First-principles data

compound, space group, case, theory, remark, result
sapphire (aluminium oxide), -, "Ga-N pair (Ga_Al–N_O), charge 0, spin 1/2, about C1 symmetry, nucleus: Al with 5 O at 1.84 to 2.02 Å and 1 N at 2.03 Å, 2.03 Å from the atom with the most spin", DFT-HSE06, -, aluminum-27 nuclear quadrupole coupling eQV_zz/h -2.79 MHz; asymmetry parameter η 0.79; ∫(ρ↑ − ρ↓) dV over the atom's Voronoi cell 0.011 electrons; p-orbital spin population in the atom's PAW sphere 0.003 electrons; d-projected spin magnetization within the atom's PAW sphere 0.003 electrons
Si(001)-(2×1) slab with the remaining surface sites passivated by hydrogen, -, "band of the rock of GeH3 bonded to Ge (2 modes per cell) at the reacting site after the step Ge2H6(g) → Ge2H5* + H* (at the two atoms of one dimer (bare Si and bare Si)), in-plane cell area of 2.4 nm²", r2SCAN+rVV10, the product may have lower forms, harmonic vibrational frequency (intensity-weighted average) 462 cm⁻¹; ω_harm (D in place of H) 330 cm⁻¹
pristine (110) facet of Ta, -, "ordered monolayer of the phosphonic acid C12H11O3P (R-PO(OH)2 → RPO3H* + ½ H2, R = biphenyl-4-yl)", optB88-vdW on rev-vdW-DF2 geometries, "not checked against measurements; a small difference, which magnifies errors", "incremental reaction energy per added molecule (3.72 → 4.35 nm⁻², negative if exothermic) -3.6 eV"
Si–Si bond scission by OH⁻ in water for the silicon model cluster SiH(SiH3)2–SiH3, -, "microsolvated with 1 extra H2O, 1 mol·L⁻¹ etchant, associative (via adduct)", ωB97M-V/SMD//B3LYP-D4, this method missed its lab check; the change with temperature is unreliable; with so few waters the barrier may be far off, "free energy of activation ΔG_act (80 °C, max. rise from reactants or any prior minimum) 40.5 kJ mol⁻¹; log₁₀(k_TST/s⁻¹) per bond (80 °C, [etchant] = 1 M) 6.9"
Co monomer on V(110), -, -, r2SCAN+rVV10, this method missed its lab check on metal adatoms; functionals disagree on its spin; the slab's magnetism may be an artefact, energy of adsorption from the free atom (negative for stable adsorption) -4.327 eV
a single Ir adatom on Al(110), -, -, r2SCAN+rVV10, "this method missed its lab check on barriers; the adatom is metastable, as it's lower once it enters or rearranges the surface", activation energy for adatom hopping in the second easiest direction 2.184 eV; Ea for exchange with a surface atom 0.500 eV
"iridium(111) carrying a quarter monolayer of oxygen in fcc hollows, (2×2)", -, "band of the C-C stretch of CH bonded to two C and Pt (mixed with the scissor of CH2 bonded to C and Ir; the lower in wavenumber of 2 such; one mode per cell) at the reacting site after the step Pt(MeCp)Me3 → C9H15Pt* + H* (Pt(MeCp)Me3 dissociates at a C-H bond of the ring's methyl), in-plane cell area of 1.0 nm²", r2SCAN+rVV10, the product may have lower forms, ⟨d⟩ of the stretching bonds 1.408 Å; Cartesian IFC between the bonded atoms in the bond direction 31.0 eV/Å²; band composition (share of the assigned motion) 56 %
α-cristobalite SiO2(101) with 4.9 single silanols per nm², -, "band of the O-H stretch of OH bonded to Hf (the 2nd highest in wavenumber of 3 such; one mode per cell) at the reacting site before the step Hf-O-H* + Zr(NMe2)4 → Hf-O-Zr(NMe2)3* + HNMe2 (earlier: HfCl4 binds at O-H and loses Cl as HCl, then H2O replaces the grafted group's Cl with OH, releasing HCl (three times)), 1.6 nm² cell", rev-vdW-DF2, such values missed their lab check in r2SCAN+rVV10, harmonic vibrational frequency 3728 cm⁻¹
a single Au adatom at an A step (with a square microfacet) of Ru(0001), -, -, transition-state theory on r2SCAN+rVV10 with PBEsol's prefactor, this method missed its lab check on barriers; the program warned about an electronic state; the slab's magnetism may be an artefact, "jump rate per path parallel to the step at its foot, 25 °C 210000 s⁻¹; jump rate per path parallel to the step at its foot, 100 °C 5.7e+06 s⁻¹; jump rate per path parallel to the step at its foot, 250 °C 2.4e+08 s⁻¹; jump rate per path parallel to the step at its foot, 400 °C 1.9e+09 s⁻¹"
m-hafnium dioxide, -, "C-La pair (C_O–La_Hf), charge -2, spin 1/2, on the O site with 4 Hf at a mean 2.20 Å, about C1 symmetry, nucleus: La with 6 O at 2.25 to 2.46 Å and 1 C at 2.37 Å, part of the defect, 2.37 Å from the atom with the most spin", DFT-HSE06, -, ∫(ρ↑ − ρ↓) dV over the atom's Voronoi cell 0.086 electrons; l = 0 projected spin population in the atom's PAW sphere 0.008 electrons; p-orbital spin population in the atom's PAW sphere 0.029 electrons; d-projected spin magnetization within the atom's PAW sphere 0.041 electrons; f component of the site's PAW-sphere spin magnetisation 0.014 electrons
a-InGaZnO (In:Ga:Zn = 4:1:1), -, "O atom (bonded to 4 In; 2.64 Å from the defect) at an O vacancy holding two H (charge 0; as two H on metals; the missing O was bonded to 4 In; nearest metals In at 2.1 Å, In at 2.2 Å, In at 2.3 Å, In at 2.4 Å and Ga at 3.2 Å)", DFT-r2SCAN, not checked against measurements; a learned potential made the glass; with the core hole its sign may differ, initial-state O 1s core-level binding energy shift relative to the O average in the defect-free film 0.10 eV; defect-induced initial-state shift in the O 1s binding energy of the same atom 0.16 eV
antipolar orthorhombic (Pbca) ZrO2 with Ho on 6.25% of the cation sites and compensating vacancies on 1.56% of the O sites, -, "stress-free, one quasi-random Zr30Ho2O63 cell", r2SCAN+rVV10, -, "mean Ho charge state from Bader partitioning, positive for electron loss 2.19 e; mean Zr charge state from Bader partitioning, positive for electron loss 2.69 e; mean O charge state from Bader partitioning, positive for electron loss -1.35 e"
MoCp(CO)2(NO) adsorbed on Mo(110) precovered with 6.8 O per nm², -, in-plane cell area 1.75 nm², rev-vdW-DF2, this method missed its lab check on clean surfaces; an adsorbed state may be short-lived; it may split as it lands, adsorption energy penalty vs. the clean surface (positive = weaker binding) 0.73 eV
Ti2AlC, P63/mmc, "He trapped at a vacancy of Al, He next to 3 Ti", RPBE on rescaled r2SCAN geometries, not checked against measurements, "Eb of interstitial He to the vacancy (no ZPE, Eb > 0 for attraction) 1.75 eV; trapping energy of interstitial helium at the vacancy (positive if trapping is favourable, including r2SCAN zero-point energy) 1.76 eV"
bulk InSb (F-43m) in which 1.56% of the indium sites are occupied by zinc (impurity density 2.3×10²⁰ cm⁻³), -, "periodically arranged neutral impurities, cell dimensions from r2SCAN+rVV10 for the undoped crystal, no spin-orbit interaction", DFT-r2SCAN, the same calculation in HSE06 missed its lab check, "increase in the optical gap ΔEg,opt 0.253 eV; hole optical effective mass 0.368 m_e; bare plasma energy 0.919 eV"
β-Si3N4(10-10) with 4.5 NH2 and 4.5 NH per nm², -, "surface Si atom (bonded to 3 N, and to O of the adsorbate; 1.3 Å below the adsorbate-free surface's top heavy atom) beside adsorbed atomic O, coverage 0.76 per nm²", PBEsol ΔSCF on r2SCAN+rVV10 geometries, "its lab check passed, but had no case like this; at best metastable, as a reacted form is lower; a bond of the surface opens", BE(Si 2p3/2) relative to E_vac of the surface prior to adsorption (single-line experimental calibration) 105.74 eV; Si 2p3/2 CLS relative to the substrate component 0.29 eV